Calculated properties

## the gas-phase silylation Cu(iPr-amd) + SiH2Cl2 → Cu(SiHCl2) + HiPr-amd, HiPr-amd: N,N'-diisopropylacetamidine, iPr-amd: N,N'-diisopropylacetamidinate
transition-state theory with Eckart tunneling on r2SCAN-D4//ωB97X-D3(BJ) results
remark: not checked against measurements; overstated, as the saddle lies below the reactants; the pair may be trapped as a complex
log10 of the bimolecular rate constant in cm³/(molecule·s) at 100 °C (high-pressure limit): -9.6
log10 of the bimolecular rate constant in cm³/(molecule·s) at 200 °C (high-pressure limit): -9.6
log10 of the bimolecular rate constant in cm³/(molecule·s) at 300 °C (high-pressure limit): -10.1
log10 of the bimolecular rate constant in cm³/(molecule·s) at 400 °C (high-pressure limit): -10.8

## insertion B(CH3)3(g) + GeH2(g) → CH3B(CH3)GeH2CH3(g)
transition-state theory with Eckart tunneling on r2SCAN-D4//ωB97X-D3(BJ) results
remark: the same calculation in ωB97M-V missed its lab check on rates; overstated, as the saddle lies below the reactants; may be far slower at low pressure
log10 of the bimolecular rate constant in cm³/(molecule·s) at 100 °C (high-pressure limit): -9.4
log10 of the bimolecular rate constant in cm³/(molecule·s) at 200 °C (high-pressure limit): -9.4
log10 of the bimolecular rate constant in cm³/(molecule·s) at 300 °C (high-pressure limit): -9.4
log10 of the bimolecular rate constant in cm³/(molecule·s) at 400 °C (high-pressure limit): -9.6

## gas-phase protolysis SiH(N(CH3)2)3 + HBr → SiBr(N(CH3)2)3 + H2
transition-state theory with Eckart tunneling on PBE0-D3(BJ)//ωB97X-D3(BJ) results
remark: the same calculation in ωB97M-V missed its lab check on rates
log10 of the bimolecular rate constant in cm³/(molecule·s) at 100 °C (high-pressure limit): -25.9
log10 of the bimolecular rate constant in cm³/(molecule·s) at 200 °C (high-pressure limit): -23.2
log10 of the bimolecular rate constant in cm³/(molecule·s) at 300 °C (high-pressure limit): -21.4
log10 of the bimolecular rate constant in cm³/(molecule·s) at 400 °C (high-pressure limit): -20.1

## gas-phase abstraction Pt(acac)2 + Cl → Pt(CH3C(O)CHC(CH2)O)(acac) + HCl, acac: acetylacetonate
transition-state theory with Eckart tunneling on PBE0-D3(BJ)//ωB97X-D3(BJ) results
remark: not checked against measurements
log10 of the bimolecular rate constant in cm³/(molecule·s) at 100 °C (high-pressure limit): -9.4
log10 of the bimolecular rate constant in cm³/(molecule·s) at 200 °C (high-pressure limit): -9.4
log10 of the bimolecular rate constant in cm³/(molecule·s) at 300 °C (high-pressure limit): -9.4
log10 of the bimolecular rate constant in cm³/(molecule·s) at 400 °C (high-pressure limit): -9.4

## homogeneous gas reaction in which WBr5 and TiCl4 swap ligands to yield WBr4Cl and TiBrCl3
transition-state theory with Eckart tunneling on r2SCAN-D4//ωB97X-D3(BJ) results
remark: not checked against measurements; overstated, as the saddle lies below the reactants; strong spin-orbit coupling is left out
log10 of the bimolecular rate constant in cm³/(molecule·s) at 100 °C (high-pressure limit): -15.6
log10 of the bimolecular rate constant in cm³/(molecule·s) at 200 °C (high-pressure limit): -15.7
log10 of the bimolecular rate constant in cm³/(molecule·s) at 300 °C (high-pressure limit): -15.8
log10 of the bimolecular rate constant in cm³/(molecule·s) at 400 °C (high-pressure limit): -15.8

## gas-phase proton-transfer reaction SiI3CH3 + HI → SiI4 + CH4
transition-state theory with Eckart tunneling on PW6B95-D3(BJ)//ωB97X-D3(BJ) results
remark: the same calculation in ωB97M-V missed its lab check on rates
log10 of the bimolecular rate constant in cm³/(molecule·s) at 100 °C (high-pressure limit): -42.4
log10 of the bimolecular rate constant in cm³/(molecule·s) at 200 °C (high-pressure limit): -36.3
log10 of the bimolecular rate constant in cm³/(molecule·s) at 300 °C (high-pressure limit): -32.4
log10 of the bimolecular rate constant in cm³/(molecule·s) at 400 °C (high-pressure limit): -29.6

## gas-phase abstraction by CH3 from Sc(N(CH3)2)3, giving Sc(CH3NCH2)(N(CH3)2)2 + CH4
transition-state theory with Eckart tunneling on PW6B95-D3(BJ)//ωB97X-D3(BJ) results
remark: not checked against measurements
log10 of the bimolecular rate constant in cm³/(molecule·s) at 100 °C (high-pressure limit): -12.1
log10 of the bimolecular rate constant in cm³/(molecule·s) at 200 °C (high-pressure limit): -12.3
log10 of the bimolecular rate constant in cm³/(molecule·s) at 300 °C (high-pressure limit): -12.4
log10 of the bimolecular rate constant in cm³/(molecule·s) at 400 °C (high-pressure limit): -12.4

## gas-phase abstraction Al(CH3CH(CH3)O)(CH3)2 + CF3 → Al(CH3CH(CH3)O)(CH2)(CH3) + CHF3
transition-state theory with Eckart tunneling on PBE0-D3(BJ)//ωB97X-D3(BJ) results
log10 of the bimolecular rate constant in cm³/(molecule·s) at 100 °C (high-pressure limit): -17.8
log10 of the bimolecular rate constant in cm³/(molecule·s) at 200 °C (high-pressure limit): -17.4
log10 of the bimolecular rate constant in cm³/(molecule·s) at 300 °C (high-pressure limit): -17.0
log10 of the bimolecular rate constant in cm³/(molecule·s) at 400 °C (high-pressure limit): -16.8

## the gas-phase ligand exchange NbI5 + TiCl4 → NbClI4 + TiCl3I
transition-state theory with Eckart tunneling on r2SCAN-D4//ωB97X-D3(BJ) results
remark: not checked against measurements; overstated, as the saddle lies below the reactants
log10 of the bimolecular rate constant in cm³/(molecule·s) at 100 °C (high-pressure limit): -17.8
log10 of the bimolecular rate constant in cm³/(molecule·s) at 200 °C (high-pressure limit): -17.4
log10 of the bimolecular rate constant in cm³/(molecule·s) at 300 °C (high-pressure limit): -17.1
log10 of the bimolecular rate constant in cm³/(molecule·s) at 400 °C (high-pressure limit): -16.9

## gas-phase ligand exchange Ti(CH3)CpCl2 + Al(CH3)3 → Ti(CH3)2CpCl + Al(CH3)2Cl
transition-state theory with Eckart tunneling on PBE0-D3(BJ)//ωB97X-D3(BJ) results
remark: not checked against measurements; overstated, as the saddle lies below the reactants
log10 of the bimolecular rate constant in cm³/(molecule·s) at 100 °C (high-pressure limit): -16.5
log10 of the bimolecular rate constant in cm³/(molecule·s) at 200 °C (high-pressure limit): -16.3
log10 of the bimolecular rate constant in cm³/(molecule·s) at 300 °C (high-pressure limit): -16.1
log10 of the bimolecular rate constant in cm³/(molecule·s) at 400 °C (high-pressure limit): -16.0

## gas-phase ligand exchange Hf(N(CH3)2)3Cp + AlCl3 → Hf(N(CH3)2)3Cl + AlCpCl2
transition-state theory with Eckart tunneling on PW6B95-D3(BJ)//ωB97X-D3(BJ) results
remark: not checked against measurements; overstated, as the saddle lies below the reactants; the pair may be trapped as a complex
log10 of the bimolecular rate constant in cm³/(molecule·s) at 100 °C (high-pressure limit): -10.1
log10 of the bimolecular rate constant in cm³/(molecule·s) at 200 °C (high-pressure limit): -10.1
log10 of the bimolecular rate constant in cm³/(molecule·s) at 300 °C (high-pressure limit): -10.9
log10 of the bimolecular rate constant in cm³/(molecule·s) at 400 °C (high-pressure limit): -11.8

## gas-phase EtCp protonolysis (EtCp)Rh(CO)2 + CH3CH2OH → Rh(CH3CH2O)(CO)2 + EtCpH, EtCpH: 1-ethylcyclopentadiene
transition-state theory with Eckart tunneling on ωB97M-V//ωB97X-D3(BJ) results
remark: this method missed its lab check on rates
log10 of the bimolecular rate constant in cm³/(molecule·s) at 100 °C (high-pressure limit): -30.4
log10 of the bimolecular rate constant in cm³/(molecule·s) at 200 °C (high-pressure limit): -26.9
log10 of the bimolecular rate constant in cm³/(molecule·s) at 300 °C (high-pressure limit): -24.9
log10 of the bimolecular rate constant in cm³/(molecule·s) at 400 °C (high-pressure limit): -23.5

## gas-phase proton-transfer reaction WO(CH3O)Cl3 + CH3OH → WO(CH3O)2Cl2 + HCl
transition-state theory with Eckart tunneling on PBE0-D3(BJ)//ωB97X-D3(BJ) results
remark: the same calculation in ωB97M-V missed its lab check on rates; overstated, as the saddle lies below the reactants
log10 of the bimolecular rate constant in cm³/(molecule·s) at 100 °C (high-pressure limit): -13.7
log10 of the bimolecular rate constant in cm³/(molecule·s) at 200 °C (high-pressure limit): -13.9
log10 of the bimolecular rate constant in cm³/(molecule·s) at 300 °C (high-pressure limit): -14.0
log10 of the bimolecular rate constant in cm³/(molecule·s) at 400 °C (high-pressure limit): -14.0

## the gas-phase protolysis MoI4 + HCl → MoClI3 + HI
transition-state theory with Eckart tunneling on PW6B95-D3(BJ)//ωB97X-D3(BJ) results
remark: the same calculation in ωB97M-V missed its lab check on rates; part of the path wasn't followed, so the barrier may be higher
log10 of the bimolecular rate constant in cm³/(molecule·s) at 100 °C (high-pressure limit): -19.4
log10 of the bimolecular rate constant in cm³/(molecule·s) at 200 °C (high-pressure limit): -18.0
log10 of the bimolecular rate constant in cm³/(molecule·s) at 300 °C (high-pressure limit): -17.0
log10 of the bimolecular rate constant in cm³/(molecule·s) at 400 °C (high-pressure limit): -16.3

## gas-phase silylation Sc(Me-amd)Cp2 + Si2H6 → Sc(SiH3)Cp2 + SiH3N(C(CH3)(NCH3))(CH3), Me-amd: N,N'-dimethylacetamidinate
transition-state theory with Eckart tunneling on PBE0-D3(BJ)//ωB97X-D3(BJ) results
remark: not checked against measurements; part of the path wasn't followed, so the barrier may be higher
log10 of the bimolecular rate constant in cm³/(molecule·s) at 100 °C (high-pressure limit): -29.1
log10 of the bimolecular rate constant in cm³/(molecule·s) at 200 °C (high-pressure limit): -26.6
log10 of the bimolecular rate constant in cm³/(molecule·s) at 300 °C (high-pressure limit): -24.9
log10 of the bimolecular rate constant in cm³/(molecule·s) at 400 °C (high-pressure limit): -23.7

## the gas-phase ligand exchange RhCl3 + Si(CH3)3(N(CH3)2) → Rh(N(CH3)2)Cl2 + SiCl(CH3)3
transition-state theory with Eckart tunneling on PW6B95-D3(BJ)//ωB97X-D3(BJ) results
remark: not checked against measurements; in ωB97M-V at 300 °C it's limited by collisions, so only an upper bound; a ground state's spin is unsure; needs a change of spin, so may be far slower; overstated, as the saddle lies below the reactants
log10 of the high-pressure-limit rate constant (cm³ molecule⁻¹ s⁻¹) for the singlet pathway at 100 °C: -9.6
log10 of the high-pressure-limit rate constant (cm³ molecule⁻¹ s⁻¹) for the singlet pathway at 200 °C: -9.5
log10 of the high-pressure-limit rate constant (cm³ molecule⁻¹ s⁻¹) for the singlet pathway at 300 °C: -9.6
log10 of the high-pressure-limit rate constant (cm³ molecule⁻¹ s⁻¹) for the singlet pathway at 400 °C: -10.2

## gas-phase protolysis Rh(EtCp)(chd) + PH3 → Rh(PH2)(chd) + EtCpH, EtCpH: 1-ethylcyclopentadiene, chd: 1,3-cyclohexadiene
transition-state theory with Eckart tunneling on r2SCAN-D4//ωB97X-D3(BJ) results
remark: the same calculation in ωB97M-V missed its lab check on rates
log10 of the bimolecular rate constant in cm³/(molecule·s) at 100 °C (high-pressure limit): -29.2
log10 of the bimolecular rate constant in cm³/(molecule·s) at 200 °C (high-pressure limit): -24.4
log10 of the bimolecular rate constant in cm³/(molecule·s) at 300 °C (high-pressure limit): -21.9
log10 of the bimolecular rate constant in cm³/(molecule·s) at 400 °C (high-pressure limit): -20.6

## vapor-phase oxidative addition (OA) step W(CO)5 + HBr → WHBr(CO)5
transition-state theory with Eckart tunneling on PW6B95-D3(BJ)//ωB97X-D3(BJ) results
remark: the same calculation in ωB97M-V missed its lab check on rates; in ωB97M-V at 300 °C it's limited by collisions, so only an upper bound; part of the path wasn't followed, so the barrier may be higher; overstated, as the saddle lies below the reactants; may be far slower at low pressure
log10 of the bimolecular rate constant in cm³/(molecule·s) at 100 °C (high-pressure limit): -9.6
log10 of the bimolecular rate constant in cm³/(molecule·s) at 200 °C (high-pressure limit): -9.5
log10 of the bimolecular rate constant in cm³/(molecule·s) at 300 °C (high-pressure limit): -9.5
log10 of the bimolecular rate constant in cm³/(molecule·s) at 400 °C (high-pressure limit): -9.7

## the gas-phase oxidative addition Ir(hfac)(CO)2 + SiH2Cl2 → Ir(SiH2Cl)(hfac)Cl(CO)2, hfac: hexafluoroacetylacetonate
transition-state theory with Eckart tunneling on ωB97M-V//ωB97X-D3(BJ) results
remark: this method missed its lab check on rates; may be far slower at low pressure
log10 of the bimolecular rate constant in cm³/(molecule·s) at 100 °C (high-pressure limit): -27.5
log10 of the bimolecular rate constant in cm³/(molecule·s) at 200 °C (high-pressure limit): -24.9
log10 of the bimolecular rate constant in cm³/(molecule·s) at 300 °C (high-pressure limit): -23.2
log10 of the bimolecular rate constant in cm³/(molecule·s) at 400 °C (high-pressure limit): -22.0

## gas-phase protolysis Ru(acac)2(CO)2 + N2H4 → Ru(NH2NH)(acac)(CO)2 + Hacac, Hacac: acetylacetone (enol), acac: acetylacetonate
transition-state theory with Eckart tunneling on PW6B95-D3(BJ)//ωB97X-D3(BJ) results
remark: the same calculation in ωB97M-V missed its lab check on rates
log10 of the bimolecular rate constant in cm³/(molecule·s) at 100 °C (high-pressure limit): -27.4
log10 of the bimolecular rate constant in cm³/(molecule·s) at 200 °C (high-pressure limit): -24.7
log10 of the bimolecular rate constant in cm³/(molecule·s) at 300 °C (high-pressure limit): -22.9
log10 of the bimolecular rate constant in cm³/(molecule·s) at 400 °C (high-pressure limit): -21.6

## gas-phase ligand exchange Ni(CH2CHCH2)Cp + Al(C2H5)3 → Ni(C2H5)Cp + Al(CH2CHCH2)(C2H5)2
transition-state theory with Eckart tunneling on PW6B95-D3(BJ)//ωB97X-D3(BJ) results
remark: not checked against measurements; spin-contaminated; another path may be far faster
log10 of the bimolecular rate constant in cm³/(molecule·s) at 100 °C (high-pressure limit): -26.1
log10 of the bimolecular rate constant in cm³/(molecule·s) at 200 °C (high-pressure limit): -23.9
log10 of the bimolecular rate constant in cm³/(molecule·s) at 300 °C (high-pressure limit): -22.5
log10 of the bimolecular rate constant in cm³/(molecule·s) at 400 °C (high-pressure limit): -21.4

## the gas-phase protolysis Ga(C2H5)(CH3O)2 + CH3OH → Ga(CH3O)3 + C2H6
transition-state theory with Eckart tunneling on PBE0-D3(BJ)//ωB97X-D3(BJ) results
remark: the same calculation in ωB97M-V missed its lab check on rates
log10 of the bimolecular rate constant in cm³/(molecule·s) at 100 °C (high-pressure limit): -22.2
log10 of the bimolecular rate constant in cm³/(molecule·s) at 200 °C (high-pressure limit): -20.7
log10 of the bimolecular rate constant in cm³/(molecule·s) at 300 °C (high-pressure limit): -19.7
log10 of the bimolecular rate constant in cm³/(molecule·s) at 400 °C (high-pressure limit): -18.9

## gas-phase reaction MoH2Cp2 + Si(CH3)(OSiH3)3 → MoH2(CH3)Cp + Si(OSiH3)3(cyclo[CHCHCHCHCH]), second reactant: a molecular model of a methyl; surface modeled: a low-k organosilicate
transition-state theory with Eckart tunneling on PW6B95-D3(BJ)//ωB97X-D3(BJ) results
remark: not checked against measurements
log10 of the bimolecular rate constant in cm³/(molecule·s) at 100 °C (high-pressure limit): -61.6
log10 of the bimolecular rate constant in cm³/(molecule·s) at 200 °C (high-pressure limit): -52.1
log10 of the bimolecular rate constant in cm³/(molecule·s) at 300 °C (high-pressure limit): -45.8
log10 of the bimolecular rate constant in cm³/(molecule·s) at 400 °C (high-pressure limit): -41.5

## gas-phase reaction CoCp(CO)2 + SiF(OSiH3)3 → CoF(CO)2 + Si(OSiH3)3(cyclo[CHCHCHCHCH]), second reactant: a molecular model of a fluoride; surface modeled: silica
transition-state theory with Eckart tunneling on ωB97M-V//ωB97X-D3(BJ) results
remark: not checked against measurements; another of the model's groups binds in the highest saddle, which may lie too low; needs a change of spin, so may be far slower; another path, which needs no crossing of spins, may set the rate
log10(k_∞/cm³ molecule⁻¹ s⁻¹) at 100 °C on the triplet surface: -36.9
log10(k_∞/cm³ molecule⁻¹ s⁻¹) at 200 °C on the triplet surface: -31.9
log10(k_∞/cm³ molecule⁻¹ s⁻¹) at 300 °C on the triplet surface: -29.1
log10(k_∞/cm³ molecule⁻¹ s⁻¹) at 400 °C on the triplet surface: -27.1

## gas-phase silylation W((CH3)3CN)2(N(CH3)2)2 + SiH4 → W((CH3)3CN)2(N(CH3)2)(SiH3) + HN(CH3)2
transition-state theory with Eckart tunneling on PBE0-D3(BJ)//ωB97X-D3(BJ) results
remark: not checked against measurements
log10 of the bimolecular rate constant in cm³/(molecule·s) at 100 °C (high-pressure limit): -30.4
log10 of the bimolecular rate constant in cm³/(molecule·s) at 200 °C (high-pressure limit): -26.8
log10 of the bimolecular rate constant in cm³/(molecule·s) at 300 °C (high-pressure limit): -24.4
log10 of the bimolecular rate constant in cm³/(molecule·s) at 400 °C (high-pressure limit): -22.7

## the gas-phase oxidative addition Cu(acac) + Si2H6 → Cu(SiH3)2(acac), acac: acetylacetonate
transition-state theory with Eckart tunneling on PW6B95-D3(BJ)//ωB97X-D3(BJ) results
remark: the same calculation in ωB97M-V missed its lab check on rates; in ωB97M-V at 300 °C it's limited by collisions, so only an upper bound; overstated, as the saddle lies below the reactants; may be far slower at low pressure
log10 of the bimolecular rate constant in cm³/(molecule·s) at 100 °C (high-pressure limit): -9.5
log10 of the bimolecular rate constant in cm³/(molecule·s) at 200 °C (high-pressure limit): -9.4
log10 of the bimolecular rate constant in cm³/(molecule·s) at 300 °C (high-pressure limit): -9.4
log10 of the bimolecular rate constant in cm³/(molecule·s) at 400 °C (high-pressure limit): -9.4

## the gas-phase reaction MoCp2 + Si(OH)(OSiH3)3 → MoH(OSi(OSiH3)3)Cp2, second reactant: a molecular model of a lone silanol; surface modeled: silica
transition-state theory with Eckart tunneling on PBE0-D3(BJ)//ωB97X-D3(BJ) results
remark: not checked against measurements; needs a change of spin, so may be far slower; another path, which needs no crossing of spins, may set the rate
log10 of the high-pressure-limit rate constant (cm³ molecule⁻¹ s⁻¹) for the singlet pathway at 100 °C: -20.1
log10 of the high-pressure-limit rate constant (cm³ molecule⁻¹ s⁻¹) for the singlet pathway at 200 °C: -19.6
log10 of the high-pressure-limit rate constant (cm³ molecule⁻¹ s⁻¹) for the singlet pathway at 300 °C: -19.2
log10 of the high-pressure-limit rate constant (cm³ molecule⁻¹ s⁻¹) for the singlet pathway at 400 °C: -18.9

## gas-phase abstraction by NH2 from Al(N(CH3)2)3, giving Al(CH3NCH2)(N(CH3)2)2 + NH3
transition-state theory with Eckart tunneling on PBE0-D3(BJ)//ωB97X-D3(BJ) results
remark: in ωB97M-V at 300 °C it's limited by collisions, so only an upper bound; overstated, as the saddle lies below the reactants
log10 of the bimolecular rate constant in cm³/(molecule·s) at 100 °C (high-pressure limit): -9.2
log10 of the bimolecular rate constant in cm³/(molecule·s) at 200 °C (high-pressure limit): -9.2
log10 of the bimolecular rate constant in cm³/(molecule·s) at 300 °C (high-pressure limit): -9.1
log10 of the bimolecular rate constant in cm³/(molecule·s) at 400 °C (high-pressure limit): -9.1

## the gas-phase reaction Hf(CH3O)3Cp + SiH3NHSiH3 → Hf(N(SiH3)2)(CH3O)3 + CpH, second reactant: a molecular model of an imide bridge; surface modeled: silicon nitride
transition-state theory with Eckart tunneling on PW6B95-D3(BJ)//ωB97X-D3(BJ) results
remark: not checked against measurements
log10 of the bimolecular rate constant in cm³/(molecule·s) at 100 °C (high-pressure limit): -29.8
log10 of the bimolecular rate constant in cm³/(molecule·s) at 200 °C (high-pressure limit): -27.0
log10 of the bimolecular rate constant in cm³/(molecule·s) at 300 °C (high-pressure limit): -25.0
log10 of the bimolecular rate constant in cm³/(molecule·s) at 400 °C (high-pressure limit): -23.6

## gas-phase abstraction Ir(cod)Cp + H → Ir(cyclo[CH2CH2CHCHCH2CHCHCH])Cp + H2, cod: 1,5-cyclooctadiene
transition-state theory with Eckart tunneling on ωB97M-V//ωB97X-D3(BJ) results
remark: not checked against measurements
log10 of the bimolecular rate constant in cm³/(molecule·s) at 100 °C (high-pressure limit): -13.1
log10 of the bimolecular rate constant in cm³/(molecule·s) at 200 °C (high-pressure limit): -12.6
log10 of the bimolecular rate constant in cm³/(molecule·s) at 300 °C (high-pressure limit): -12.3
log10 of the bimolecular rate constant in cm³/(molecule·s) at 400 °C (high-pressure limit): -12.0

## Hf(N(CH3)2)4 + N2H4 → Hf(N(CH3)2)3(NH2NH) + HN(CH3)2 (gas phase)
transition-state theory with Eckart tunneling on PBE0-D3(BJ)//ωB97X-D3(BJ) results
remark: the same calculation in ωB97M-V missed its lab check on rates; overstated, as the saddle lies below the reactants
log10 of the bimolecular rate constant in cm³/(molecule·s) at 100 °C (high-pressure limit): -13.5
log10 of the bimolecular rate constant in cm³/(molecule·s) at 200 °C (high-pressure limit): -13.9
log10 of the bimolecular rate constant in cm³/(molecule·s) at 300 °C (high-pressure limit): -14.1
log10 of the bimolecular rate constant in cm³/(molecule·s) at 400 °C (high-pressure limit): -14.2

## the gas-phase abstraction Cu(P(CH3)3)Cp + H → Cu(P(CH2)(CH3)2)Cp + H2
transition-state theory with Eckart tunneling on PBE0-D3(BJ)//ωB97X-D3(BJ) results
remark: not checked against measurements
log10 of the bimolecular rate constant in cm³/(molecule·s) at 100 °C (high-pressure limit): -13.4
log10 of the bimolecular rate constant in cm³/(molecule·s) at 200 °C (high-pressure limit): -12.8
log10 of the bimolecular rate constant in cm³/(molecule·s) at 300 °C (high-pressure limit): -12.4
log10 of the bimolecular rate constant in cm³/(molecule·s) at 400 °C (high-pressure limit): -12.1